{"formula": "HfO2(-111) (monoclinic, hydroxylated, 2.3 terminal OH + 2.3 bridging OH + 2.3 H2O per nm²)", "case": "surface Hf atom (bonded to 6 O, and to C of the adsorbate; 2.0 Å below the adsorbate-free surface's top heavy atom) beside intact adsorbed hexafluoroacetylacetone (enol), surface concentration Γ = 0.76 nm⁻²", "xc": "PBEsol ΔSCF on r²SCAN+rVV10 geometries", "remark": "its lab check passed, but had no case like this; at best metastable, as a reacted form is lower; a bond of the surface opens; less sure for a transition metal in a compound", "binding energy offset of the hafnium 4f7/2 photoemission peak from the substrate's own peak [eV]": 0.09}
{"formula": "α-cristobalite SiO2(101) with 4.9 single silanols per nm²", "case": "band of the symmetric Mo-Cl stretch of Cl bonded to Mo (one mode per cell) at the reacting site after the step O-H* + MoCl5 → O-MoCl4* + HCl, 1.6 nm² cell", "xc": "rev-vdW-DF2", "remark": "the product may have lower forms", "average bond length for the stretching mode [Å]": 2.262}